DFT results

* SnKPBr₂ (P6̄m2, #187): GGA-PBE (remark: doubtful) N(E) within ~0.2 eV of E_F 0.684 states/eV per atom
* NbSiC₂ (P3m1, #156): r²SCAN N(E) within ~0.2 eV of E_F 0.209 states/eV per atom
* NbTiSi₄ (F222, #22): RPBE N(E) within ~0.2 eV of E_F 0.261 states/eV per atom
* NiPdPt₂Si₄ (Pm, #6), P = 12 GPa: AM05 N(E) within ~0.2 eV of E_F 0.259 states/eV per atom
* Nb₄CP₃ (Pmmm, #47), P = 15 GPa: GGA-PBEsol N(E) within ~0.2 eV of E_F 0.522 states/eV per atom
* SnVHf₂S₈, two-dimensional (2D) nanosheet: LDA N(E) within ~0.2 eV of E_F 0.370 states/eV per atom, spin polarization ratio near the Fermi energy 84.92 %, maximum local spin moment 0.885 Bohr magnetons
* BaFe2ZrO6 (P4/mmm): GGA-PBEsol N(E) within ~0.2 eV of E_F 0.522 states/eV per atom, spin polarization ratio near the Fermi energy -62.47 %, maximum local spin moment 2.232 Bohr magnetons
* SnCd₂Ag₄Mg (R3̄m, #166), uniaxial strain ε = -1.5% along [0001]: TPSS N(E) within ~0.2 eV of E_F 0.268 states/eV per atom